Simulation summary

## 3C-silicon carbide (space group F-43m), tin atom occupying a carbon lattice site (Sn_C), q = +3, 3 unpaired spins
r2SCAN meta-GGA results
interatomic separation r(Sn-Si) for the 4 Si atoms closest to Sn: 2.37 Å
radial force constant k_r between Sn and each of its 4 nearest Si neighbours: 12.6 eV/Å²